Simulation summary

[r²SCAN+rVV10 with HSE06 band edges] cubic SrF2(110) grown on tetragonal Ga2AsP(100) [zincblende (110)]: VBO (SrF2 relative to Ga2AsP) = -6.09 eV, CBO (SrF2 relative to Ga2AsP) = 1.22 eV
[r²SCAN+rVV10 with HSE06 band edges] cubic SrO(100) grown on trigonal MgCl2(0001): VBO (SrO relative to MgCl2) = 4.22 eV, CBO (SrO relative to MgCl2) = 2.00 eV
[r²SCAN+rVV10 with HSE06 band edges] P41212 SiO2(001) on P-6m2 InSe(0001): VBO (SiO2 relative to InSe) = -3.20 eV, CBO (SiO2 relative to InSe) = 3.26 eV
[r²SCAN+rVV10 with HSE06 band edges] tetragonal ZnSnP2(110) grown on orthorhombic Sr2Nb2O7(010): VBO (ZnSnP2 relative to Sr2Nb2O7) = 3.52 eV, CBO (ZnSnP2 relative to Sr2Nb2O7) = 1.19 eV
[r²SCAN+rVV10 with HSE06 band edges] tetragonal Ba3SiO5(112) grown on monoclinic Ba2TiO4(10-1): VBO (Ba3SiO5 relative to Ba2TiO4) = 0.658 eV, CBO (Ba3SiO5 relative to Ba2TiO4) = -0.168 eV
[r²SCAN+rVV10 with HSE06 band edges] tetragonal MgF2(101) grown on orthorhombic As2SO6(001): VBO (MgF2 relative to As2SO6) = -2.18 eV, CBO (MgF2 relative to As2SO6) = 1.73 eV
[r²SCAN+rVV10 with HSE06 band edges] 4H SiC(10-10) grown on orthorhombic AlGaN2(010) [wurtzite (10-10)]: VBO (SiC relative to AlGaN2) = 1.03 eV, CBO (SiC relative to AlGaN2) = -0.220 eV
[r²SCAN+rVV10 with HSE06 band edges] Pnma CaMnO3(010) on Pna21 ZnGeN2(010): VBO (CaMnO3 relative to ZnGeN2) = -0.511 eV, CBO (CaMnO3 relative to ZnGeN2) = -1.87 eV
[r²SCAN+rVV10 with HSE06 band edges] Fm-3m BaO(100) on I4/mmm K2HgO2(001): VBO (BaO relative to K2HgO2) = 1.32 eV, CBO (BaO relative to K2HgO2) = 1.26 eV
[r²SCAN+rVV10 with HSE06 band edges] monoclinic BiVO4(010) grown on monoclinic TaON(100): VBO (BiVO4 relative to TaON) = -0.545 eV, CBO (BiVO4 relative to TaON) = -0.484 eV
[r²SCAN+rVV10 with HSE06 band edges] trigonal MgBr2(0001) grown on rhombohedral ScCl3(0001): VBO (MgBr2 relative to ScCl3) = 1.19 eV, CBO (MgBr2 relative to ScCl3) = 1.50 eV
[r²SCAN+rVV10 with HSE06 band edges] tetragonal Cu2CdGeSe4(001) grown on cubic Li2Se(110): VBO (Cu2CdGeSe4 relative to Li2Se) = 0.743 eV, CBO (Cu2CdGeSe4 relative to Li2Se) = -2.11 eV